DFT results

perovskite CaTiO₃ in Pnma by HSE06 -> calculated minimum direct band gap 3.94 eV [expt.: smallest direct gap 3.5 eV (orthorhombic perovskite, Gamma-Gamma, approximate)]
BaSn₂P₂ in R3̄m by HSE06 -> calculated minimum direct band gap 0.22 eV, volumetric mass density 5.19 g/cm³, energy above the convex hull of competing phases 31 meV atom⁻¹